{"compound": "ordered Hf₀.₅Zr₀.₅O₂", "space_group": "Pc, no. 7", "system": "W dopant on a Hf site neighboring a vacant O site, polar orthorhombic phase, Hf and Zr in alternate (001) planes, charge 0, spin 1, on the O site with 2 Hf and 2 Zr at a mean 2.19 Å, about C1 symmetry, nucleus: Zr with 6 O at 2.04 to 2.36 Å, 3.3 Å from the atom with the most spin", "method": "DD-PBE0 on HSE06 geometries", "remark": "not checked against measurements", "⁹¹Zr nuclear quadrupole coupling constant (NQCC) [MHz]": -24.8}
{"compound": "In-Ga-O in the amorphous phase (In:Ga at. ratio 1:5)", "system": "Ga atom (bonded to 4 O; 3.67 Å from the defect) at an O vacancy holding one H (charge +1; as H on metal; the missing O was bonded to 1 In and 2 Ga; nearest metals Ga at 1.6 Å, Ga at 2.0 Å, In at 2.5 Å, Ga at 3.3 Å and Ga at 3.6 Å)", "method": "HSE06 on r²SCAN geometries", "remark": "such values missed their lab check; a learned potential made the glass", "C_Q (e²qQ/h) of ⁷¹Ga [MHz]": 23.2}
{"compound": "surface step AlH₂* + CuCl* → AlH₂Cl* + Cu* on the Al/Cu-terminated (001) surface of η2-CuAl, indexed with b < c < a", "method": "RPBE//rev-vdW-DF2", "remark": "the saddle is only one stage's, and another may be higher; DFT didn't follow the whole path", "transition-state energy relative to the separately adsorbed reactants [eV]": 0.28}
{"compound": "(101) surface of α-cristobalite SiO₂ with 4.9 Q³ silanols/nm²", "system": "band of the Si-O stretch of O bonded to Hf and Si (one mode per cell) at the reacting site after the step Hf-O-H* + InMe3 → Hf-O-InMe2* + CH4 (earlier: HfCl4 binds at O-H and loses Cl as HCl, then H2O replaces the grafted group's Cl with OH, releasing HCl (three times)), 1.6 nm² cell", "method": "r²SCAN+rVV10", "remark": "not checked against measurements; the product may have lower forms", "out-of-plane IR intensity per cell [km/mol]": 260}
{"compound": "InGaZnO₄ with an amorphous structure", "system": "reaction Ga-O + CH3OH → Ga-OCH3 + H-O of one molecule with one Ga-O bond, at one 1.84 Å bond picked for a low product, with the attacked Ga bonded to 4 O, and the leaving O to 2 Ga and 1 Zn at angles of 111° and 123° to the bond", "method": "rev-vdW-DF2 on r²SCAN+rVV10 geometries", "remark": "barely checked against measurements; a learned potential made the glass; other bonds change too; probably about 0.2 eV too low, to judge by coupled cluster on molecules; the search is unsure in glasses with a metal; includes the molecule's move from another atom, where it may react more easily", "barrier height from the molecule's lowest-energy configuration adjacent to the bond [eV]": 0.72}
{"compound": "wurtzite BeO", "space_group": "P63mc", "system": "F on O's site next to F on O's site, in its lowest form at each charge", "method": "DFT-r2SCAN", "remark": "not checked against measurements", "(0/-2) level relative to the valence band maximum [eV]": 7.44, "pressure coefficient of the (0/-2) charge transition level with respect to the valence band edge [meV/GPa]": 29, "∂(E_CBM − ε(0/-2))/∂P [meV/GPa]": 20}
{"compound": "HfO₂ (monoclinic, P21/c) with an overall La cation-site occupancy of 6.25%, a compensating O-site vacancy fraction of 1.56% and dopants filling in sequence consecutive cation planes parallel to the polar phase's ac plane", "system": "stress-free, Hf30La2O63 cell", "method": "DFT (LDA)", "mean static dielectric constant at fixed strain": 18.2, "smallest principal component of the clamped static dielectric tensor": 15.2, "intermediate principal clamped static permittivity ε^S": 19.1, "highest principal component of the static clamped-strain permittivity": 20.4}
{"compound": "AlHI on Al/Cu-terminated θ-CuAl₂(101)", "method": "RPBE//rev-vdW-DF2", "remark": "the same calculation in rev-vdW-DF2 missed its lab check", "formation energy relative to Al(s) and HI(g) [eV]": -1.22}